At the DFT-HSE06 level, Ti3C2Ga MAX phase (remark: doubtful: it includes the strain energy of another functional's geometry) shows an E_form of -0.98 eV per atom.
According to WC, trigonal Ba2ZnF6 (P-3m1) has an E_form of -3.33 eV per atom.
According to DFT (LDA), orthorhombic CsMgCuSe2 (Cmme) (remark: doubtful: it includes the strain energy of another functional's geometry) has an E_form of -0.88 eV per atom.
According to DFT-HSE06, tetragonal Mo2Co (I4/mcm) has an E_form of 0.35 eV per atom.
Experimentally, Ba3As2O8 (R-3m) has a formation enthalpy of -3421.7 kJ/mol (298.15 K). At the DFT-r2SCAN level, Ba3As2O8 (R-3m) shows an E_form of -2.53 eV per atom.
At the WC level, HfCrSi2C4 (P3m1) (remark: doubtful: it includes the strain energy of another functional's geometry) shows an E_form of 0.06 eV per atom.
According to BEEF-vdW, LiHfCu4 (F-43m) has an E_form of -0.07 eV per atom.
According to DFT (LDA), triclinic AgZn3InO5 (P1) (remark: doubtful: it includes the strain energy of another functional's geometry) has an E_form of -1.44 eV per atom.
According to MACE-MPA-0 (machine-learned potential), orthorhombic Zn2GaNO2 (Cmc2_1) has an E_form of -1.21 eV per atom.
At the PET-OMAD-S+D3(BJ) (machine-learned potential) level, monoclinic InSbS3 (C2/m) shows an E_form of -0.48 eV per atom.
At the DFT-r2SCAN level, Fr2CsK3I6 (C2/m) shows an E_form of -1.83 eV per atom.
According to MS1, orthorhombic Al3B2P5 (Imm2) has an E_form of -0.47 eV per atom.